DFT results

[HSE06+D3] TlLiBr2Cl2 (space group Cm): lattice constant a = 13.88 Å, lattice constant b = 3.981 Å, lattice constant c = 6.547 Å, density = 4.544 g/cm³, mean distance to the nearest neighbour = 2.552 Å, β of the conventional cell = 116.7 °
[MACE-MPA-0 (machine-learned potential)] VCsAs2Se7 (space group C2) (remark: without LO-TO splitting): highest zone-center phonon = 260 cm⁻¹